C at an interstitial site of the Σ5(210)[001] STGB in Al₃Sc (L12 structure), solute coverage of 0.89 nm⁻²
functional: RPBE
remark: not checked against measurements
lowest segregation energy relative to the same kind of site in bulk Al₃Sc (negative if bound): -0.34 eV